First-principles data

## LaNi2Zn10 in Fmmm
r2SCAN meta-GGA results
reflection dip wavelength λ_dip: 620 nm
dip reflectivity R_dip: 62 %

## Ta2TeS3 in Imm2
r²SCAN+rVV10 results
reflection dip wavelength λ_dip: 670 nm
dip reflectivity R_dip: 21 %

## Mg3NiPt2Y3 in P-62m
r2SCAN meta-GGA results
reflection dip wavelength λ_dip: 690 nm
dip reflectivity R_dip: 52 %

## La6NOSn2 in Fm-3m
r²SCAN+rVV10 results
reflection dip wavelength λ_dip: 440 nm
dip reflectivity R_dip: 40 %

## Pt3ZnAl2 in P4/mmm
r2SCAN meta-GGA results
reflection dip wavelength λ_dip: 520 nm
dip reflectivity R_dip: 44 %

## As2BaZr in R3m
r²SCAN+rVV10 results
reflection dip wavelength λ_dip: 540 nm
dip reflectivity R_dip: 28 %

## Pt2SbTe3 in P-3m1
r²SCAN+rVV10 results
reflection dip wavelength λ_dip: 660 nm
dip reflectivity R_dip: 58 %

## BaBi2Ni2 in I4/mmm
r2SCAN meta-GGA results
reflection dip wavelength λ_dip: 480 nm
dip reflectivity R_dip: 32 %